DFT results

hybrid DFT (HSE06) gives Cs₂NaInBr₄ (P2/m, no. 10) (remark: without LO-TO splitting) a highest optical phonon frequency at Γ of 111 cm⁻¹.
DFT-PBEsol gives α-titanium (P6₃/mmc, no. 194) (+0.5% uniaxial strain along [11-20]) a lowest ω_opt(Γ) (< 0 if imaginary) of 128.3 cm⁻¹.
DFT (r2SCAN) gives CuAl (Amm2, no. 38) an E_f of -0.03 eV atom⁻¹. Experimentally, CuAl (C2/m) has a formation enthalpy of -9.5 kcal/mol (298 K).
DFT (r2SCAN) gives Rb₂PbZnF₆ (Fm3̄m, no. 225) (at 2.5 GPa) a static dielectric constant ε_0 of 12.4.
MACE-MPA-0 (machine-learned potential) gives Sc₃TiSn₂N₂ (P3m1, no. 156) an E_f of -1.26 eV atom⁻¹.
hybrid DFT (HSE06) gives SrLaAgSSe₂ (Cmcm, no. 63) a V/N of 26.5 A^3/atom.
DFT (LDA) predicts that AgIn₃P₂Se₂ (P4̄m2, no. 115) has an E_f of -0.28 eV atom⁻¹.
TPSS gives VSn2Se4Te2 (C2/m) (on the lattice of VPt2Se4Te2) a magnetization M of 0.19 μB per atom.